{"compound": "monoclinic In2B2PAs3", "space_group": "Cm, No. 8", "method": "GAM", "heat of formation [eV per atom]": 0.38}
{"compound": "tetragonal Lu4ScIn5", "space_group": "P4/mmm, No. 123", "method": "DFT (PBEsol)", "heat of formation [eV per atom]": -0.45}
{"compound": "tetragonal Ba5Sb2OSe", "space_group": "P4/mmm, No. 123", "method": "hybrid DFT (HSE06)", "heat of formation [eV per atom]": -1.78}
{"compound": "tetragonal AgAlSe2", "space_group": "I4/mcm, No. 140", "method": "hybrid DFT (HSE06)", "remark": "doubtful: it includes the strain energy of another functional's geometry", "heat of formation [eV per atom]": -0.60}